[r2SCAN meta-GGA] monoclinic MnIr2 (C2/m) (remark: not the ground state; doubtful): mean distance from the Mn site to its 12 nearest neighbours = 2.617 Å
[DFT (PBEsol)] Fe3CoMn2 (C2/m) (remark: doubtful): mean distance from the Mn site to its 12 nearest neighbours = 2.449 Å
[DFT (PBEsol)] MnCrIr2 (P2/m): mean distance from the Mn site to its 12 nearest neighbours = 2.588 Å
[DFT (PBEsol)] MnPt2Ni8 (C2/m): mean distance from the Mn site to its 12 nearest neighbours = 2.496 Å
[DFT (PBEsol)] Co2PdPtMn8 (C2/m) (remark: doubtful): mean distance from the Mn site to its 12 nearest neighbours = 2.539 Å
[DFT (PBEsol)] monoclinic MnCu2 (P21/m): mean distance from the Mn site to its 12 nearest neighbours = 2.552 Å